{"formula": "GaBO3", "sg": "R-3c", "case": "on the lattice of AlBO3", "xc": "GW (G0W0@PBE)", "theoretical minimum vertical band gap [eV]": 7.799}